Within DFT-HSE06, a complex of N on the B site and Mg at the B position in h-boron nitride (at the measured lattice, charge 0, spin 1/2, about C1 symmetry, nucleus: B with 3 N at 1.43 to 1.47 Å, 2.45 Å from the atom with the most spin) (remark: in a test radical the isotropic part was over 25% off the all-electron value) is found to have a ¹¹B Fermi contact term A_iso of -3.10 MHz and a dipolar hyperfine coupling T of ¹¹B (A∥ = a_iso + 2T) of 0.75 MHz.